- Ba4ZrO6 [R-3c, no. 167]: r2SCAN mean Bader charge (Ba) 1.52 e, mean Bader charge (Zr) 2.54 e, mean Bader charge (O) -1.43 e
- VPd5Au2 [I4/mmm, no. 139]: r2SCAN mean Bader charge (V) 1.31 e, mean Bader charge (Pd) -0.22 e, mean Bader charge (Au) -0.12 e
- MgAuO2 [P-1, no. 2]: r2SCAN mean Bader charge (Mg) 1.75 e, mean Bader charge (Au) 0.73 e, mean Bader charge (O) -1.24 e
- YFe6In6 [Immm]: r2SCAN mean Bader charge (Y) 1.57 e, mean Bader charge (Fe) -0.07 e, mean Bader charge (In) -0.19 e
- ZnIn2Po4 [I-4, no. 82]: r2SCAN+rVV10 mean Bader charge (Zn) 0.43 e, mean Bader charge (In) 0.62 e, mean Bader charge (Po) -0.42 e
- Rb2Ba6Sb5HO [I4/mcm]: r2SCAN+rVV10 mean Bader charge (Rb) 0.74 e, mean Bader charge (Ba) 1.31 e, mean Bader charge (Sb) -1.42 e, mean Bader charge (O) -1.45 e, mean Bader charge (H) -0.75 e
- Ca2ScNbO6 [C2/m, no. 12]: r2SCAN mean Bader charge (Ca) 1.61 e, mean Bader charge (Sc) 2.10 e, mean Bader charge (Nb) 2.87 e, mean Bader charge (O) -1.37 e
- Th7Ni3 [P63mc, no. 186]: r2SCAN mean Bader charge (Th) 0.68 e, mean Bader charge (Ni) -1.59 e